Simulation summary

Compound  System  Method  Remark  Fluorine–phosphorus separation in the transition state for the bond that breaks [angstrom]
pristine (110) facet of rutile-phase GeO$_2$  etch step PF3(g) → F (on 1 Ge) + PF2 (on 1 O) (PF3 breaking its P-F bond), 1.07 nm² cell  r2SCAN+rVV10  sensitive to the slab's thickness  2.21